Calculated properties

formula, case, method, remark, shortest bond from adsorbate Al to surface Al [Å], shortest N–Al bond length between adsorbate and surface [Å], shortest C–Al bond length between adsorbate and surface [Å], shortest I–Al bond length between adsorbate and surface [Å], Al–N bond length in the adsorbate [Å], maximum C-N bond length within the adsorbate [Å]
Al(Me-amd)I2 on the Al-terminated Ni₂Al₃(101̄1) surface, "Me-amd: N,N'-dimethylacetamidinate", rev-vdW-DF2, "an adsorbate has partly split; some starts fell apart, so it may be short-lived", 2.48, 2.03, 2.09, 2.77, 1.97, 1.54